First-principles data

| Formula | Symmetry | Case | Method | Remark | Defect formation energy [eV] | experiment |
|---|---|---|---|---|---|---|
| aluminum antimonide (AlSb) | F-43m | neutral native aluminum interstitial (Al_i), 32-atom supercell, Sb-rich conditions | PET-OMat-S (machine-learned potential) | - | 2.25 | - |
| SnSi5C6 | C2 | neutral native carbon interstitial (C_i), relative to the pure elements, supercell of 36 atoms | DFT (PBEsol) | doubtful | 5.72 | - |
| HfZrCN | P4/mmm | neutral zirconium vacancy (VZr), relative to the pure elements, supercell of 32 atoms | PET-MAD-S 1.6 (machine-learned potential) | - | 5.91 | - |
| GeSiCSn | P3m1 | neutral Sn vacancy (site 1 of 3), 36-atom cell, from the pure elements | SCAN | doubtful: it includes the strain energy of another functional's geometry | 3.92 | - |
| ordered Mg0.5Cd0.5In2O4 | F-43m | neutral oxygen vacancy (VO) (next to 1 Cd and 3 In), relative to the pure elements, supercell of 28 atoms | DFT (PBEsol) | - | 3.65 | - |
| Zr2S3Se | P3m1 | neutral S vacancy (site 1 of 3), 24-atom cell, from the pure elements | PET-OMat-S (machine-learned potential) | doubtful: it includes the strain energy of another functional's geometry | 1.75 | - |
| breithauptite (NiSb) | P63/mmc | neutral Ni vacancy, 48-atom cell, Sb-rich | DFT-LDA | doubtful: it includes the strain energy of another functional's geometry | 0.29 | - |
| In4Al3GaSe12 | R3 | neutral In vacancy (site 1 of 4), 40-atom cell, from the pure elements | DFT (PBE) | - | 3.74 | - |
| tin platinum selenide (Sn3PtSe8) | P-3m1 | neutral selenium vacancy (VSe) (site 3 of 4), relative to the pure elements, supercell of 36 atoms | rVV10 | - | 1.90 | - |
| ordered Mg0.5Hg0.5I2 | P21/m | neutral magnesium vacancy (VMg), relative to the pure elements, supercell of 24 atoms | PBE+D3 | doubtful: it includes the strain energy of another functional's geometry | 4.30 | - |
| ordered Ga0.875Al0.125P | P3m1 | neutral aluminum on the phosphorus site (AlP) (site 1 of 8), relative to the pure elements, supercell of 48 atoms | DFT (PBE) | doubtful: it includes the strain energy of another functional's geometry | 3.17 | - |
| Ti3Co3GeSi2 | P31m | neutral germanium on the silicon site (GeSi), relative to the pure elements, supercell of 27 atoms | DFT (PBEsol) | doubtful: it includes the strain energy of another functional's geometry | 0.57 | - |
| yttrium boride (YB6) | Pm-3m | neutral native boron interstitial (B_i), 28-atom supercell, Y-rich conditions | DFT-LDA | doubtful | 3.99 | - |
| Co-Al compound CoAl5 | P2/m | neutral aluminum vacancy (VAl) (next to 10 Al and 2 Co), 36-atom supercell, Al-rich conditions | DFT (PBEsol) | - | 0.73 | - |
| gallium arsenide (GaAs) | P3m1 | neutral copper in an interstitial position (Cu_i), 36-atom supercell, Ga-rich conditions | RPBE | doubtful: it includes the strain energy of another functional's geometry | 1.72 | - |
| ordered Hf0.5Zr0.5Se2 | I-4m2 | neutral zirconium vacancy (VZr), relative to the pure elements, supercell of 30 atoms | MACE-MPA-0 (machine-learned potential) | - | 5.29 | - |
| silver bismuth sulfide (AgBiS2) | R-3m | neutral silver vacancy (VAg), relative to the pure elements, supercell of 28 atoms | PET-OMat-S (machine-learned potential) | - | -0.08 | - |
| ordered Mg2Ge0.5Si0.5O4 | Ima2 | neutral oxygen vacancy (VO) (site 5 of 6), relative to the pure elements, supercell of 28 atoms | r2SCAN meta-GGA | doubtful: it includes the strain energy of another functional's geometry | 7.34 | - |
| YScSi2O7 | C2 | neutral O interstitial, 33-atom cell, from the pure elements | DFT (PBEsol) | doubtful: it includes the strain energy of another functional's geometry | 1.45 | - |
| Ag | Fm-3m | neutral Ag vacancy, 27-atom cell, from the pure elements | PET-OMat-S (machine-learned potential) | - | 0.72 | Ag (Fm-3m): vacancy formation energy = 1.1 eV (monovacancy) |
| ordered GaAs0.5P0.5 | P-4m2 | neutral gallium on the phosphorus site (GaP), relative to the pure elements, supercell of 32 atoms | DFT-LDA | doubtful | 2.10 | - |
| Hf3S5Se | P3m1 | neutral selenium vacancy (VSe), relative to the pure elements, supercell of 36 atoms | MACE-MPA-0+D3(BJ) (machine-learned potential) | - | 3.10 | - |
| ordered ZnS0.5Se0.5 | P3m1 | neutral sulfur vacancy (VS) (site 1 of 2), relative to the pure elements, supercell of 32 atoms | MACE-MPA-0+D3(BJ) (machine-learned potential) | - | 4.03 | - |
| ordered Ge0.875Si0.125 | Amm2 | neutral hydrogen in an interstitial position (H_i), 32-atom supercell, Ge-rich conditions | SevenNet-l3i5 (machine-learned potential) | - | 0.85 | - |